First-principles data

- TiMoN2 in P-6, hexagonal: PET-OMAD-S (machine-learned potential) (remark: without LO-TO splitting) top zone-centre optical mode 700 cm-1
- ZnSe in P63mc, on the lattice of ZnS: r2SCAN min. optical phonon freq. at Γ (imag. as negative) 19.08 cm-1, direction-averaged optical dielectric constant 6.336, zero-frequency electronic refractive index (directional average) 2.517, birefringence n∥ − n⊥ relative to the optic axis 0.005 [measured: unstrained ZnSe (F-43m): electronic permittivity = 6.1 (300 K), refractive index = 2.4 (at 2500 nm)]